{"formula": "OH-terminated amorphous HfO2 (6.7 OH nm⁻²)", "case": "reaction GaCl3 → GaCl2* + Cl* at a full inhibitor layer of (dimethylamino)trimethylsilane (bound by SiMe3(NMe2) + H* → SiC3H9* + C2H7N; 2.5 per nm²), lateral cell area 1.19 nm², under 10 Pa of gas", "xc": "transition-state theory on HSE06-D3(BJ)//r2SCAN+rVV10", "remark": "not checked against measurements; one patch of a glass that a learned potential made; with estimated vibrations", "log10 of the rate constant of the reaction from the adsorbed state in s⁻¹ (250 °C)": 0.0}